Computed values

At the r2SCAN ΔSCF level, a complex of silver replacing zinc and a sulfur monovacancy (AgZn–VS) in zincblende ZnS (charge -1, atom: S with 3 Zn at 2.29 to 2.31 Å and 1 Ag at 2.75 Å, 2.2 Å from the defect) (remark: such values missed their lab check, which had only other elements) shows a S 2p XPS chemical shift relative to the defect-free host of -0.87 eV, an initial-state contribution to the S 2p core-level shift relative to the perfect crystal of -0.80 eV and a final-state relaxation contribution to the S 2p BE shift from the perfect-lattice value of -0.07 eV.